Computed values

HfV$_{4}$S$_{8}$ in P6$_{3}$/mmc, hexagonal; r2SCAN shifted to the HSE06 gap; calculated onset above band gap: 0.02 eV; onset of direct absorption at 10 per μm: 1.27 eV; direct absorption at 589 nm: 31 per μm; efficiency of an ideal solar cell 0.5 μm thick by direct absorption: 32.5 %
TaW$_{2}$Fe$_{9}$ in R$\bar{3}$m, rhombohedral; DFT-r2SCAN; magnetisation: 1.56 T; spin polarisation at Fermi level: 5 %